DFT results

## 1T-ZrTe2 in P-3m1
r²SCAN+D4 results
energy of exfoliation: 16.1 meV/Å²
exfoliation energy excluding the vdW contribution: 6 meV/Å²

## Mn₂Si₄O₁₁ in P1̄
r²SCAN+U+rVV10 results
energy of exfoliation: 13.7 meV/Å²

## Ti₂Nb₂₁S₄₃ in R3
r²SCAN+rVV10 results
energy of exfoliation: 16.1 meV/Å²

## K₂TaSe₂ in P6₃/mmc
r²SCAN+rVV10 results
energy of exfoliation: 47.1 meV/Å²
exfoliation energy excluding the vdW contribution: 40.5 meV/Å²

## KSr₉Cu₉P₉ in R3m
r²SCAN+rVV10 results
energy of exfoliation: 40.8 meV/Å²
exfoliation energy excluding the vdW contribution: 33.8 meV/Å²

## titanium trisulfide (TiS₃) in P2₁/m
r²SCAN+D3 results
energy of exfoliation: 26.1 meV/Å²
exfoliation energy excluding the vdW contribution: 4.7 meV/Å²

## nickel(II) nitrate (Ni(NO₃)₂) in R3̄
r²SCAN+U+rVV10 results
energy of exfoliation: 21.8 meV/Å²
exfoliation energy excluding the vdW contribution: 3.8 meV/Å²

## Na₂Ti₃Te₂ in I4/mmm
r²SCAN+rVV10 results
energy of exfoliation: 46.0 meV/Å²
exfoliation energy excluding the vdW contribution: 38.9 meV/Å²

## V3O2Te4 in C2/m
r²SCAN+rVV10 results
energy of exfoliation: 14.8 meV/Å²

## K₆Ta₃Ni₃Zn₄As₁₀ in P4̄m2
r²SCAN+rVV10 results
energy of exfoliation: 20.1 meV/Å²

## W3TeS5 in Pm
r²SCAN+rVV10 results
energy of exfoliation: 20.9 meV/Å²

## lutetium tritelluride (LuTe₃) in P1̄
r²SCAN+D4 results
energy of exfoliation: 12.8 meV/Å²